Computed values

Compound, Space group, Case, Method, Remark, Result
MnSb2F12, No. 2, -, r2SCAN+U+rVV10, -, electron affinity of the monolayer 5.59 eV; vertical distance between the top and bottom atoms of a layer 6.82 angstrom; bulk interlayer spacing 9.19 angstrom; shortest distance between atoms in adjacent layers 2.82 angstrom
CuCdVO4, No. 63, "(0 1 0) facet, 2 O termination above Cu, from the bulk band edges", HSE06, -, ionization energy 6.40 eV
magnesium orthotellurate (Mg3TeO6), No. 146, "Ho on the Mg site (HoMg), 3a site at (0, 0, 0.49)", r2SCAN with HSE06 band edges, further charges may be stable, number of unpaired spins in the +1 charge state (4f electrons not counted) 0.00; number of unpaired spins in the 0 charge state (4f electrons not counted) 1
RhSnS, P21/c, "(001) surface, ending in Sn over RhS, from the bulk band edges", r2SCAN, -, ionization energy 4.72 eV